DFT results

crystal; symmetry; case; method; result
Sr4Ru2CoNiSi4; Aem2; -; r²SCAN; "average DOS within approximately ±0.4 eV of the Fermi level 0.608 states/eV per atom; energy relative to the ordered I-42m structure 9.812 meV per atom"
TiSn2NbSe8; P3m1; -1% biaxial strain in the (0001) plane; vdW-DF-cx; average DOS within approximately ±0.4 eV of the Fermi level 0.333 states/eV per atom